* Si2H6 adsorbed on Si-terminated PtSi(011) (axes b < a < c) precovered with 4.4 PF3 per nm², 1.58 nm² cell: optB88-vdW//rev-vdW-DF2 (remark: the same calculation in rev-vdW-DF2 missed its lab check on clean surfaces; the layer rearranges into a lower form than its reference; the search may have missed a lower arrangement of the layer) ΔE_ads (negative for stable adsorption) -0.37 eV, change in adsorbate binding energy from the clean surface (positive = weakened, negative = strengthened) 0.07 eV